Computed values

Formula & Symmetry & System & Theory & Remark & Result \\
\hline
monoclinic HfO$_{2}$ & P2$_{1}$/c & Mg-for-Hf substitution next to a W-for-Hf substitution, charge -2, spin 1, about C1 symmetry, nucleus: Hf with 7 O at 2.04 to 2.25 Å, 3.42 Å from the atom with the most spin & HSE06 & - & Voronoi spin population of the atom 0.006 electrons; N$_{d}$↑ − N$_{d}$↓ in the atom's PAW sphere 0.005 electrons \\
diamond cubic Si & - & substitutional Ga next to substitutional Se, charge 0, spin 1/2, about C3v symmetry, nucleus: Si with 4 Si at 2.36 Å, 5.83 Å from the atom with the most spin, mean of 6 alike & PBEsol on HSE06 geometries & probably depends on the cell's size & Voronoi spin population of the atom 0.007 electrons \\
zinc-blende GaP & F$\bar{4}$3m & Hf-for-Ga substitution, charge -1, spin 1, about C3v symmetry, nucleus: Ga with 4 P at 2.34 to 2.37 Å, 3.91 Å from the atom with the most spin, mean of 3 alike & r2SCAN on HSE06 geometries & - & Voronoi spin population of the atom 0.024 electrons \\
hexagonal La$_{2}$O$_{3}$ & P$\bar{3}$m1 & Zr-for-La substitution next to H at an interstitial site, charge +1, spin 1/2, about C1 symmetry, nucleus: La with 7 O at 2.33 to 2.87 Å and 1 H at 2.69 Å, 2.69 Å from the atom with the most spin & DD-PBE0 on HSE06 geometries & this charge is never the stable one & Voronoi spin population of the atom 0.032 electrons \\